Simulation summary

Ti (P6$_3$/mmc, no. 194), isolated 2.9 nm thick (10-11) slab, 26-atomic-layer slab, both surfaces Ti-terminated and cut 0.37 Å above the next layer, T = 300 K, transport along [1-210], projected onto atomic spheres by DFT-r2SCAN (remark: magnetic here, unlike the bulk, perhaps spuriously; functionals differ widely on its moments) => share of the ballistic conductance (layer 25 from the top) 4.1 %, share of the ballistic conductance (layer 26 from the top) 3.1 %
Rh (Fm-3m), free-standing 1.21 nm thick (110) film, 9 atomic layers, with 9.8 H atoms/nm² adsorbed in an ordered layer on the top face, 300 K, current along [1-10], by projection on atomic spheres by DFT-r2SCAN (remark: magnetic here, unlike the bulk, perhaps spuriously; functionals differ widely on its moments) => share of the ballistic conductance (on the adsorbed H) 0.2 %, share of the ballistic conductance (layer 1 from the top) 13.5 %, share of the ballistic conductance (layer 2 from the top) 12.4 %, share of the ballistic conductance (layer 3 from the top) 10.7 %, share of the ballistic conductance (layer 4 from the top) 10.1 %, share of the ballistic conductance (layer 5 from the top) 10.5 %
Al$_2$Sc (Fd-3m, no. 227), isolated 2.84 nm thick (111) slab, conduction along [10-1] at 300 K, partitioned by atomic-sphere projection weights, slab of 25 atomic layers cleaved to leave Al 1.64 Å above the underlying Sc plane on each face by DFT-r2SCAN => share of the ballistic conductance (layer 7 from the top, Al) 0.6 %, share of the ballistic conductance (layer 8 from the top, Sc) 6.8 %, share of the ballistic conductance (layer 9 from the top, Al) 1.8 %, share of the ballistic conductance (layer 10 from the top, Sc) 6.7 %, share of the ballistic conductance (layer 11 from the top, Al) 0.6 %, share of the ballistic conductance (layer 12 from the top, Sc) 7.2 %
OsAl (Pm-3m), free-standing 0.85 nm thick (110) film, 4 atomic layers, 300 K, current along [001], by projection on atomic spheres by DFT-r2SCAN => share of the ballistic conductance (layer 1 from the top, Al/Os) 25.5 %, share of the ballistic conductance (layer 2 from the top, Al/Os) 24.5 %
Ta$_2$Si (I4/mcm, no. 140), isolated 0.78 nm thick (101) slab, conduction along [1-1-1] at 300 K, partitioned by atomic-sphere projection weights, slab of 12 atomic layers cleaved to leave Ta 0.34 Å above the underlying Si plane on each face by DFT-r2SCAN => share of the ballistic conductance (layer 1 from the top, Ta) 15.6 %, share of the ballistic conductance (layer 2 from the top, Si) 1.6 %, share of the ballistic conductance (layer 3 from the top, Ta) 13.5 %, share of the ballistic conductance (layer 4 from the top, Ta) 7.7 %, share of the ballistic conductance (layer 5 from the top, Si) 0.5 %, share of the ballistic conductance (layer 6 from the top, Ta) 11.0 %
TaN (P-6m2, no. 187), isolated 1.3 nm thick (0001) slab, 9-atomic-layer slab, Ta termination on both surfaces, ordered Cl overlayer adsorbed on the upper one at a coverage of 6.7 atoms/nm², 300 K, current ∥ [11-20], atomic-sphere projection by DFT-r2SCAN (remark: a slightly lower magnetic state may exist; the adsorbed atoms are so close that they probably repel and overlap) => share of the ballistic conductance (layer 6 from the top, N) 0.2 %, share of the ballistic conductance (layer 7 from the top, Ta) 7.3 %, share of the ballistic conductance (layer 8 from the top, N) 3.4 %, share of the ballistic conductance (layer 9 from the top, Ta) 76.8 %
Ru$_2$Si (Pnma, no. 62), free-standing [100] NW (diameter 0.87 nm), 24 atoms/cell, cell formula Ru$_{16}$Si$_8$, 300 K, I ∥ wire axis, site-projected within atomic spheres by DFT-r2SCAN (remark: partly reconstructed from the ideal cut) => share of the ballistic conductance (on the undercoordinated atoms) 70.0 %